First-principles data

r2SCAN ΔSCF on r2SCAN+rVV10 geometries gives a C atom (bonded to 3 H and Al) of intact adsorbed AlMeCl2 on hydroxylated alpha-phase Al$_2$O$_3$ (0001) with 15.3 × 10¹⁴ bridging OH groups per cm² (surface coverage 0.73 nm⁻²) (remark: its lab check passed, but had no case like this) an E$_B$(C 1s) (adsorbate-free surface E$_{vac}$ = 0, calibrated to one experimental line) of 287.77 eV.
rev-vdW-DF2//r2SCAN+rVV10 predicts that the reaction H2O(g) → OH* + H* (dissociative adsorption; OH goes to the Ga atom and H to the N atom) at two top atoms that surface each other across a trough (bare Ga and bare N) on clean GaN(10-10) (1.32 nm² cell) (remark: not checked against measurements) has an E$_{rxn}$ (product vs. separated reactants) of -1.93 eV.
transition-state theory on optB88-vdW//r2SCAN+rVV10 gives the reaction TaCl5 → TaCl4* + Cl* at a full inhibitor layer of (dimethylamino)trimethylsilane (bound by SiMe3(NMe2) → SiC5H14N* + ½ H2; 2.0 per nm²), less one molecule per cell, on bare W(110) slab (1.48 nm² supercell, gas pressure 10 Pa) (remark: not checked against measurements; the product can fall back, so it assumes a further step that takes 1 s; with estimated vibrations) a log10 of the net turnover frequency in s⁻¹ at 250 °C, neglecting competing reactions of 2.9, a log10 of the net turnover frequency in s⁻¹ at 400 °C, neglecting competing reactions of 2.3 and a log10 of the net turnover frequency in s⁻¹ at 550 °C, neglecting competing reactions of 1.9.
HSE06 on r2SCAN+rVV10 geometries predicts that polar orthorhombic (Pca21) Hf0.5Zr0.5O2 with Y on 6.25% of the cation sites and compensating vacancies on 1.56% of the O sites (clamped to the polar phase's (111) plane at -1% biaxial strain, in its own lowest orientation, one quasi-random Hf15Zr15Y2O63 cell) (remark: not checked against measurements) has an energy relative to the polar orthorhombic Pca2_1 film of 0.0 meV per formula unit.
HSE06 hybrid DFT predicts that wurtzite AlN with Sc on 33.3% of the cation sites, with the dopants filling whole columns along c (stress-free, Al32Sc16N48 cell) has a c-axis longitudinal acoustic velocity with piezoelectric stiffening of 9.06 km/s.
HSE06 on r2SCAN geometries gives a Zn atom (bonded to 4 O; 2.46 Å from the defect) at an O vacancy holding two H (charge +2; as one H on metal and a hydroxyl; the missing O was bonded to 2 In and 1 Zn; nearest metals Zn at 1.9 Å, In at 2.0 Å, In at 2.3 Å, In at 3.2 Å and In at 3.4 Å) in amorphous In-Zn mixed oxide with a molar In-to-Zn ratio of 1:1 (remark: such values missed their lab check; a learned potential made the glass) a C_Q(⁶⁷Zn) of -17.8 MHz.
HSE06 on r2SCAN+rVV10 geometries gives layered hexagonal AlN held planar, containing substitutional oxygen on 6.25% of anion sites compensated by vacancies on 2.08% of cation sites (no external stress, supercell composition Al$_{47}$N$_{45}$O$_3$) (remark: this method missed its lab check) a calculated bandgap (counting any defect levels) of 4.77 eV.
ωB97M-V//ωB97X-D3(BJ) predicts that gaseous BH3(OH2) (name: aquatrihydridoboron) has a weight of H-centered 1s orbitals in the vertical-ionization hole orbital of 53 %, a weight of B-centered 2p orbitals in the vertical-ionization hole orbital of 34 %, a weight of O-centered 2p orbitals in the vertical-ionization hole orbital of 7 %, a contribution from outside the free atoms' occupied shells to the orbital emptied by vertical ionisation of 6 % and an rms radius of the hole orbital for vertical ionization of 1.4 Å.
HSE06 hybrid DFT predicts that niobium replacing hafnium (Nb$_\text{Hf}$) in baddeleyite-type hafnium oxide (total magnetic moment 0 μB for q = +1 and 1 μB for q = 0) (remark: such energies were too low in their lab check) has a vertical emission energy for radiative electron capture at charge state +1 of 1.03 eV and a vertical electron photoionization energy of the defect in charge state 0 of 2.88 eV.
HSE06 on r2SCAN geometries predicts that a Zn atom (bonded to 4 O at 1.97 to 2.07 Å) in amorphous In-Ga-Zn-O (In:Ga:Zn = 2:1:2) (quenched, defect-free, sample ID 1) (remark: such values missed their lab check; a learned potential made the glass) has a C_Q(⁶⁷Zn) of 33.2 MHz.
DFT (PBEsol) predicts that SrAuCd [Pnma] (r2SCAN-optimized geometry with lattice parameters b < a < c) has a v$_F$ (Fermi-surface average) of 5.97 ×10⁵ m/s.
RPBE-D3//r2SCAN+rVV10 predicts that GaMe3 adsorbed on diamond(100)-(2×1), with one H on each dimer atom (coverage 0.99 × 10¹⁴ cm⁻², molecular state) (remark: not checked against measurements) has an adsorption energy E$_{ads}$ (negative = exothermic) of -0.42 eV.
r2SCAN-D4//ωB97X-D3(BJ) gives the gas-phase dissociative ionization e⁻ + GeCl2(OMe) → GeCl(OMe)⁺ + Cl + 2 e⁻ (remark: not checked against measurements) a minimum energy thermochemically required for the reaction at 0 K of 11.50 eV.
r2SCAN+rVV10 gives a stack of MoS2, WS2 and WS2 (bottom to top) in AbA CaC AcA stacking (sites lettered from the bottom, anions in capitals, strained to a common lattice) (remark: not checked against measurements) a projected weight of the lowest-energy conduction band state on layer 2 from the bottom of 0.00 % and a projected weight of the lowest-energy conduction band state on layer 3 from the bottom of 0.00 %.
PBEsol + a Boltzmann size-effect model predicts that LiPdIn$_2$ [Fm$\bar{3}$m] (single-crystalline, specularity parameter p = 0, average over crystal orientations) (remark: not checked against measurements; its bulk resistivity comes from a calculation that missed its lab check) has a line resistivity at 295 K (5 nm CD, aspect ratio 1) of 34.5 μΩ cm, a line resistivity at 295 K (10 nm CD, aspect ratio 1) of 22.1 μΩ cm, a line resistivity at 295 K (20 nm CD, aspect ratio 1) of 15.8 μΩ cm and a line resistivity at 295 K (50 nm CD, aspect ratio 1) of 12.0 μΩ cm.
ωB97X-D3(BJ) predicts that gaseous Si(allyl)(OMe)3 (name: (allyl)trimethoxysilane) has a minimum Si–C distance between central atom and ligand of 1.861 Å, a largest Si–C separation between centre and ligand of 3.722 Å, a minimum Si–O distance between central atom and ligand of 1.630 Å, a largest Si–O separation between centre and ligand of 1.645 Å, a minimum O-Si-O angle of 106 deg and a max. bond angle O-Si-O of 112 deg.
HSE06 hybrid DFT gives interstitial Cl in amorphous In-Zn oxide (In:Zn = 1:3) (at a site where it rests at charge -1 as a chloride ion, with Cl bonded to Zn at 2.37 Å, Zn at 2.56 Å, Zn at 2.73 Å, Zn at 2.74 Å, Zn at 2.79 Å, Zn at 2.84 Å, Fermi level at the conduction band minimum, against ½Cl2) (remark: a learned potential made the glass; not checked against measurements; one site in one model; includes a lasting rearrangement of the glass) an E$_f$ (q = -1) of 0.12 eV.
LAK + Boltzmann transport with a constant mean free path gives TiRuSi [Ima2] (r2SCAN-relaxed structure, c < a < b) (remark: the same calculation in r2SCAN missed its lab check; a component's sign depends on the scattering that is assumed; so anisotropic that a polycrystal's value can lie far from the mean) an ordinary low-field Hall coefficient R$_H$ for B ∥ a at 295 K (negative for electrons) of -0.954 ×10⁻¹⁰ m³/C, an ordinary R$_H$ at 295 K (H ∥ b, low-field limit, negative if electron-like) of 6.04 ×10⁻¹⁰ m³/C, a 295 K low-field ordinary Hall coefficient (B along c, electrons negative, holes positive) of -13.0 ×10⁻¹⁰ m³/C and an ordinary Hall coefficient R$_0$ in the weak-field limit at 295 K, averaged over directions (negative for electron-like carriers) of -2.63 ×10⁻¹⁰ m³/C.
optB88-vdW//rev-vdW-DF2 gives SiH$_3$SiH$_2$/CoSi$_2$(111) (Si termination, CH$_2$CHCH$_2$ precoverage 6.3 nm⁻²) (1.12 nm² surface supercell) (remark: the same calculation in rev-vdW-DF2 missed its lab check on clean surfaces; the surface itself rearranges; the layer rearranges into a higher form than its reference, and a lower one may exist; a bond is so stretched that an adsorbate may be little more than its pieces; the search may have missed a lower arrangement of the layer) a shift in adsorption energy vs. the clean surface (positive if weaker) of 1.66 eV.
TASK on r2SCAN geometries predicts that heavily germanium-doped 3C-SiC (F-43m, doping concentration 3.0×10²¹ cm⁻³, 6.25% Si-site substitution) (periodic charge-neutral doping, pristine r2SCAN lattice constants, SOC not included) (remark: not checked against measurements) has a host-core-aligned shift of the valence band maximum (VBM) with doping of 0.019 eV, a band-unfolding weight of the VBM state of 98 %, a germanium character of the valence band edge of 2.4 %, a dopant-induced CB edge shift (host-core reference) of 0.047 eV, an unfolded spectral weight of the conduction band minimum of 98 % and an atom-projected weight of Ge at the conduction band edge E$_C$ of 5.0 %.
ωB97M-V//r2SCAN+rVV10 predicts that the reaction [C4H8O]* + Ru(tmm)(CO)3 → [C4H8O]Ru(tmm)(CO)2* + CO (Ru(tmm)(CO)3 = tricarbonyl(trimethylenemethane)ruthenium) at a full inhibitor layer of butanal (bound by butanal → C4H8O*; 0.9 per nm²) on amorphous Si$_3$N$_4$ with 4.3×10¹⁴ cm⁻² NH$_2$ and 4.3×10¹⁴ cm⁻² NH (1.16 nm² surface unit cell) (remark: not checked against measurements; a spectator ligand has slipped on or left its metal; its edge-sharing tetrahedra may be unusually reactive; one patch of a glass that a learned potential made; the slab has a lower form) has an E$_{TS}$ relative to the separated reactants of 2.10 eV, an activation barrier from the adsorbed state of 2.94 eV, a reaction energy with the products still adsorbed, referenced to the separated reactants of 1.78 eV and a ΔE$_{rxn}$ (separated reactants → separated products) of 1.79 eV.
rev-vdW-DF2 on r2SCAN+rVV10 geometries gives one Al atom on free-standing monolayer 1T-PtSe2 with two Se vacancies, one in each face and as close as they can be (remark: the same calculation in r2SCAN+rVV10 missed its lab check) an E$_b$ at the lowest-energy site, relative to the free atom (positive = bound) of 4.60 eV, an E$_{TS}$ − E$_{free}$ atom for penetration through the sheet of -3.83 eV, an energy at the most stable site relative to an adatom on the pristine sheet of -2.72 eV and a transition-state energy for passing through the sheet, relative to an adatom on the pristine sheet of -1.95 eV.
r2SCAN with semicore states gives an O atom (bonded to 2 Ga and 1 Zn at 1.82 to 1.96 Å) in amorphous Ga-Zn mixed oxide with a molar Ga-to-Zn ratio of 5:1 (quenched, defect-free, sample ID 1) (remark: such values missed their lab check; a learned potential made the glass) an oxygen-17 quadrupolar coupling C_Q of 4.56 MHz.
r2SCAN with HSE06 band edges gives chromium replacing germanium (Cr$_\text{Ge}$) in α-quartz germanium dioxide (remark: such peaks were too low in GaN; this method missed its lab check on levels) a free-to-bound emission peak (radiative electron capture, initial q = +1) of 1.86 eV.
r2SCAN meta-GGA gives the Rh-O pair (Rh on Cu's site and interstitial O) in Cu [Fm-3m] (108-site supercell, 3.06 Å apart, sharing 3 host neighbours, O beside 6 Cu) (remark: not checked against measurements) an E$_b$ (positive if bound) of -0.054 eV.
r2SCAN+rVV10//rev-vdW-DF2 gives SiBr$_2$I on the Si-terminated C49-TiSi$_2$(021) surface (a < c < b) (remark: the same calculation in rev-vdW-DF2 missed its lab check; the surface itself rearranges; a bond is so stretched that an adsorbate may be little more than its pieces; some starts fell apart, so it may be short-lived) a formation energy referenced to gas-phase HBr, SiH$_4$, HI and H$_2$ of -3.47 eV.
rev-vdW-DF2 gives C2H2 adsorbed on Rh(111) precovered with 3.0 CHC per nm² (1.01 nm² cell) a net Bader charge of the adsorbate of -0.30 e, a change in surface work function after adsorption of -0.29 eV and a top harmonic vibrational frequency of the adsorbed species of 3020 cm⁻¹.
LAK on r2SCAN geometries gives an O atom (bonded to 4 In; 3.03 Å from the defect) (the higher in coupling of 2 such) at an O vacancy holding one H (charge +1; as H on metal; the missing O was bonded to 3 In and 1 Zn; nearest metals In at 2.0 Å, Zn at 2.5 Å, In at 2.6 Å, In at 2.8 Å and In at 3.0 Å) in amorphous In-Zn mixed oxide with a molar In-to-Zn ratio of 5:1 (remark: such values missed their lab check; a learned potential made the glass) an oxygen-17 quadrupolar coupling C_Q of 2.15 MHz.
ωB97M-V//ωB97X-D3(BJ) predicts that the gas-phase dissociative ionization e⁻ + GeF4(NCMe) → GeF4⁺ + MeCN + 2 e⁻ (NCMe: acetonitrile) (remark: not checked against measurements) has a minimum energy thermochemically required for the reaction at 0 K of 15.02 eV.
transition-state theory on RPBE with PBEsol's prefactor gives one Ir adatom on Ir(111) with substitutional Co at x = 0.25 in the first atomic layer (remark: not checked against measurements; the added element's arrangement is assumed) a hopping rate per path in the easiest direction at 25 °C of 2.6e+06 s⁻¹, a hopping rate per path in the easiest direction at 100 °C of 4.2e+07 s⁻¹, a hopping rate per path in the easiest direction at 250 °C of 9.9e+08 s⁻¹ and a hopping rate per path in the easiest direction at 400 °C of 5.7e+09 s⁻¹.
ωB97M-V/SMD//B3LYP-D4 gives the aqueous oxidation of the Si-Ge bond of SiH(SiH3)2-GeH3 (a cluster model of SiGe) by H2O2 (3 further explicit waters, etchant at 1 mol/L, multistep oxidation) (remark: this method missed its lab check; the change with temperature is unreliable; ωB97M-V's barriers for Ge and SiGe are far above those from measured etch rates) an activation free energy at 80 °C (largest rise from the reactants or any earlier minimum) of 148.8 kJ/mol and a log10 of the reaction rate per bond in 1/s from the Eyring equation at 80 °C with 1 M etchant of -9.1.
PBE0-D3(BJ)//ωB97X-D3(BJ) gives the gas-phase reaction Ru(cyclo[CHCHCHCHN])(EtCp) + SiH(NH2)3 → RuH(cyclo[CHCHCHCHN]) + Si(NH2)3(cyclo[C(CH2CH3)CHCHCHCH]) (second reactant: a molecular model of a hydride on nitride; surface modeled: silicon nitride) (remark: not checked against measurements) a Δ$_r$H(298 K) of 346.7 kJ/mol.